{"formula": "WLiSbO6", "sg": "No. 149", "xc": "r2SCAN meta-GGA", "theoretical band gap [eV]": 2.6}